Calculated properties

1. a-SiO2 (4.1 OH/nm²), reaction O-[C4H12NSi]* + Hf(MeCp)2Me2 → O-Hf(MeCp)2Me* + [C4H12NSi]Me (Hf(MeCp)2Me2 = dimethylbis(methylcyclopentadienyl)hafnium) at a full inhibitor layer of bis(dimethylamino)dimethylsilane (bound by SiMe2(NMe2)2 + H* → SiC4H12N* + C2H7N; 2.1 per nm²), lateral cell area 1.45 nm², under 10 Pa of gas: transition-state theory on HSE06-D3(BJ)//r2SCAN+rVV10 (remark: not checked against measurements; a higher saddle may lie on the way; from a constrained structure, not a true saddle; one patch of a glass that a learned potential made; the slab has a lower form; with estimated vibrations) lg(k/s⁻¹) for the reaction starting from the adsorbed state, 250 °C -15.9